Q: What does DD-PBE0 on HSE06 geometries give for the Sn(Ga)–Hᵢ center in wurtzite GaN (charge +1, spin 1/2, about Cs symmetry, nucleus: N with 1 H at 1.03 Å and 3 Ga at 1.97 Å, 2.54 Å from the atom with the most spin) (remark: this charge is never the stable one)?
A: The isotropic ¹⁴N hfcc is 108 MHz, the dipolar hyperfine coupling T of ¹⁴N (A∥ = A_iso + 2T) is 1.65 MHz, the ¹⁴N nuclear quadrupole coupling constant is 1.60 MHz and the integrated spin magnetization in the atom's Voronoi volume is 0.096 electrons.

Q: What does r2SCAN on HSE06 geometries give for Ge on Al's site next to a vacancy of Al in wurtzite AlN (P63mc) (charge 0, spin 1, about C1 symmetry, nucleus: N with 3 Al at 1.87 Å, 3.47 Å from the atom with the most spin) (remark: in a test radical the isotropic part was over 25% off the all-electron value)?
A: The isotropic ¹⁴N hfcc is 23.6 MHz and the dipolar hyperfine coupling T of ¹⁴N (A∥ = A_iso + 2T) is 16.9 MHz.

Task: estimate the r2SCAN on HSE06 geometries result for the Be(B)–Si(B) center in h-BN (P6₃/mmc) (at the measured lattice, charge -1, spin 1/2, about C1 symmetry, nucleus: N with 3 B at 1.44 to 1.45 Å, 3.78 Å from the atom with the most spin) (remark: this charge is never the stable one; in a test radical the isotropic part was over 25% off the all-electron value).
Answer: isotropic ¹⁴N hfcc 2.73 MHz and dipolar hyperfine coupling T of ¹⁴N (A∥ = A_iso + 2T) 0.47 MHz